Computed values

ordered CdSe₀.₃₇₅Te₀.₆₂₅ in Pm (Pm ordering, 33% unlike pairs) was studied in DFT-r2SCAN, where its energy relative to the Pm order with 46% unlike pairs equals -0.570 meV/atom.
Ta₂LiKO₆ in Pmm2 (+1.6% strain along [010], no Poisson relaxation) was studied in DFT-PBE, where its energy relative to the unstrained cell equals 3.316 meV/atom and its uniaxial stress, positive in tension equals 5.408 GPa.